First-principles data

| Crystal | Case | Method | Remark | E_rem, lowest value among the sites found, any ligands sourced from the surface [eV] |
|---|---|---|---|---|
| Br-terminated Si(100)-(2×1), one Br per dimer atom, after substituting F for 6.8 Br per nm² | removal of one surface atom as SiF(g), 1.18 nm² surface cell | HSE06//r2SCAN+rVV10 | not checked against measurements; an upper bound | 5.99 |
| initially bare W(110), after adsorbing 10.6 I per nm² | removal of one surface atom as WI4(g), 0.85 nm² cell | RPBE//r2SCAN+rVV10 | not checked against measurements; a rebuilt layer, which a real surface needn't reach; an upper bound | -1.76 |
| initially bare α-Al₂O₃(0001) with 2.9 × 10¹⁴ O atoms/cm² each replaced by 2 Cl | removal of one surface atom as AlCl3(g), 1.37 nm² surface cell | rev-vdW-DF2//r2SCAN+rVV10 | not checked against measurements; a rebuilt layer, which a real surface needn't reach; an upper bound | 5.22 |
| diamond(111), with one H on each top C atom, after adsorbing 2.3 H per nm² | removal of one surface atom as CH2(g), 0.88 nm² cell | HSE06//r2SCAN+rVV10 | not checked against measurements; a rebuilt layer, which a real surface needn't reach; an upper bound | 5.66 |
| H-terminated Ge(100)-(2×1), one H per dimer atom, after substituting F for 6.3 H per nm² | removal of one surface atom as GeF4(g), 1.28 nm² surface cell | r2SCAN+rVV10 | not checked against measurements; an upper bound | 3.77 |
| ZrN(100) surface carrying 28.6 adsorbed hydrogen atoms per nm², with no adsorbates beforehand | removal of one surface atom as NH3(g), 0.84 nm² surface cell | RPBE//r2SCAN+rVV10 | not checked against measurements; a rebuilt layer, which a real surface needn't reach; an upper bound | 1.24 |
| GaN(10-10), with one NH2 on each top Ga and one H on each top N, after adsorbing 8.1 HF per nm² | removal of one surface atom as NH3(g), 0.99 nm² cell | rev-vdW-DF2//r2SCAN+rVV10 | not checked against measurements; an upper bound | 0.57 |
| α-quartz SiO2(10-10) with 7.6 vicinal silanols per nm², after replacing 7.6 OH per nm² by Cl | removal of one surface atom as SiCl4(g), 1.31 nm² cell | r2SCAN+rVV10 | not checked against measurements; an upper bound | 4.37 |